r2SCAN+rVV10 predicts that H$_{\mathrm{i}}$ in Mg$_3$CdTe$_4$ (space group P$\bar{4}$3m, No. 215) (ordered alloy) has a d$_{NN}$(H–Te) at q = +1 of 1.70 angstrom.